Crystal; Symmetry; System; Functional; Remark; Calculated gap between filled and empty levels [eV]
Sr₂HfTiO₆; C2/m; neutral F interstitial defect, 30-atom host supercell; DFT-PBEsol; -; 0.939
kesterite Cu₂ZnGeTe₄; -; -; MS0; -; 0.000
GaAl₃As₄; I-42m; neutral vacancy on the As sublattice, 32-atom host supercell; r2SCAN0; -; 0.000
MoIn₂SbO₈; Cmmm; -; DFT (LDA); not the ground state; 0.000